Calculated properties

compound, symmetry, system, theory, result, experiment
monoclinic Al3B4N7, Cm, at 6 GPa, HSE06@PBE, calculated direct band gap 4.276 eV, -
trigonal Nb2C (niobium subcarbide), P-3m1, (0001) plane strained biaxially by +1%, PBEsol, lattice constant a 3.141 Å; unit-cell edge length c 4.917 Å; crystallographic density Dx 7.818 g/cm3; mean nearest-neighbor separation 2.189 Å; shortest C–neighbor distance in the first coordination shell 2.189 Å; longest C bond length in the first coordination shell 2.189 Å, "unstrained Nb2C (Mo2C type, P-3m1): a = 3.122, c = 4.964 Å, density = 7.86 g/cm³ (pycnometer)"
Pd2Ni2GeSi3, Pm, +3% biaxial strain in the (001) plane, WC, electronic DOS in a window of about ±0.2 eV centered on the Fermi energy 0.273 states/eV per atom; strain energy 14.74 meV/atom; average in-plane stress (σxx + σyy)/2 (tensile > 0) 5.726 GPa, -
trigonal Ba2Hf3O9Sr, P-3m1, -, MACE-MPA-0 (machine-learned potential), atomic volume 14.6 A^3/atom, -